Computed values

H-free amorphous silicon oxycarbide with 9 at.% C (Si42C10O64 model), reaction Si-O + HF → Si-F + H-O of one molecule with one Si-O bond, one bond chosen as representative, 1.6 Å long, coordination 3 O + 1 C at the attacked Si and 2 Si at the leaving O, angle at that O 131° by transition-state theory on r2SCAN+rVV10 (remark: not checked against measurements; the glass is a bond-switching model; may be several orders of magnitude too high; the attacked bond doesn't fully break; a higher saddle may lie on the way; no tunnelling or back reaction) => log10 of the first-order rate constant in s⁻¹ at 25 °C for a molecule adjacent to the bond -13.3, log10 of the number of reactions per bond per second at 25 °C when equilibrated with the gas at 1 bar -13.7